First-principles data

| compound | space group | theory | unit-cell parameter a [Å] | lattice parameter c [Å] | measured |
|---|---|---|---|---|---|
| SnF4 (tin(IV) fluoride) | I4/mmm, No. 139 | r²SCAN+rVV10 | 4.062 | 7.670 | a = 4.048, c = 7.93 Å (SnF4 type) |